{"compound": "gaseous Sn(vinyl)2⁻", "system": "doublet, anion of: divinyltin", "method": "ωB97X-D3(BJ)", "zero-point energy [eV]": 2.202}
{"compound": "0°-aligned HfS₂-on-GaS heterobilayer with AbbA-BcA stacking order", "system": "stacking order: bottom → top, anions: uppercase, in-plane lattices: strained to match", "method": "r2SCAN+rVV10", "remark": "not checked against measurements", "valence band maximum relative to the vacuum above (at 0.20 of the way from Γ to K) [eV]": -6.366, "share of the valence band maximum on layer 1 from the bottom [%]": 88, "share of the valence band maximum on layer 2 from the bottom [%]": 12, "conduction band minimum relative to the vacuum above (at M) [eV]": -5.164, "share of the conduction band minimum on layer 1 from the bottom [%]": 1, "share of the conduction band minimum on layer 2 from the bottom [%]": 99}